Task: estimate the DFT-PBEsol result for Ni4AuIn (space group C2/m) (on the lattice of Pd4AuIn).
Answer: density of states within about 0.2 eV of the Fermi level 1.764 states/eV per atom, spin polarisation near the Fermi level -52.16 % and largest spin moment on one atom 0.308 μB

Q: What does TASK give for Fe₃Ni (space group P6₃/mmc) (under 8 GPa pressure)?
A: The density of states within about 0.2 eV of the Fermi level is 0.984 states/eV per atom, the spin polarisation near the Fermi level is -76.41 % and the largest spin moment on one atom is 2.696 μB.

Q: What does TM give for BIr₃Sm (space group Pm3̄m) (-0.75% equibiaxial strain in (001))?
A: The density of states within about 0.2 eV of the Fermi level is 1.507 states/eV per atom, the spin polarisation near the Fermi level is 66.14 % and the largest spin moment on one atom is 5.077 μB.

Task: estimate the OFR2 result for Au₂BiInSn (space group P3m1).
Answer: density of states within about 0.2 eV of the Fermi level 0.371 states/eV per atom